First-principles data

bare Cu(111), surface Cu atom (bonded to 9 Cu, and to Cl of the adsorbate; level with the adsorbate-free surface's top heavy atom) beside intact adsorbed BCl2, coverage 1.14 per nm²; r²SCAN ΔSCF on r²SCAN+rVV10 geometries (remark: its lab check passed, but had no case like this); core-level Cu 2p3/2 binding energy (from the Fermi level, calibrated to one measured line) 932.55 eV; core-level Cu 2p3/2 binding-energy shift (relative to the substrate's own line) -0.25 eV; initial-state part of the Cu 2p3/2 shift (relative to the substrate's own line) -0.39 eV; final-state (screening) part of the Cu 2p3/2 shift (relative to the substrate's own line) 0.14 eV